amorphous SiO2 surface bearing 4.1 OH groups per nm², reaction [C2H3O2]* + Mo(PhEt)2 → [C2H3O2]Mo(PhEt)* + PhEt (Mo(PhEt)2 = bis(ethylbenzene)molybdenum) at a full inhibitor layer of acetic acid (bound by AcOH + OH* → C2H3O2* + H2O; 3.4 per nm²), surface cell area 1.45 nm², p = 10 Pa; transition-state theory on optB88-vdW//r2SCAN+rVV10 (remark: not checked against measurements; one patch of a glass that a learned potential made; the separated products may be too high; the slab has a lower form; with estimated vibrations); base-10 logarithm of the product desorption rate constant in s⁻¹ at 250 °C: 12.8
chlorinated monoclinic HfO2(-111), with 2.3 terminal Cl and 6.9 bridging Cl per nm², reaction Cl* + Hf(OtBu)4 → OtBu* + HfCl(OtBu)3 (Hf(OtBu)4 = tetrakis(tert-butoxo)hafnium), 1.31 nm² cell, gas at 10 Pa; transition-state theory on ωB97M-V//r2SCAN+rVV10 (remark: not checked against measurements; includes the strain of a crowded layer); base-10 logarithm of the product desorption rate constant in s⁻¹ at 250 °C: 12.0